DFT results

[DFT-r2SCAN] MgZnO2 (Pmc21) with Mo on 3.12% of the Mg sites (6.6×10²⁰ cm⁻³), ordered alloy, periodic array of neutral dopants, at the undoped r2SCAN lattice, site symmetry 1, no spin-orbit coupling (remark: not checked against measurements; another form is close in energy, and other methods may prefer it): mean energy of the third-lowest majority-spin Mo d level in the conduction band (above the valence band edge) = 4.55 eV, bottom of the third-lowest majority-spin Mo d level in the conduction band (above the valence band edge) = 4.39 eV, top of the third-lowest majority-spin Mo d level in the conduction band (above the valence band edge) = 4.82 eV, filling of the third-lowest majority-spin Mo d level in the conduction band = 0.0 %, share on Mo of the third-lowest majority-spin Mo d level in the conduction band = 46 %